DFT results

Crystal & Symmetry & Method & Result \\
\hline
orthorhombic ZnSr2O3 & Immm, no. 71 & r2SCAN0 & volume 14.7 Å³ per atom \\
cubic CdSiF6 & Fm-3m, no. 225 & r2SCAN & static permittivity 4.5 \\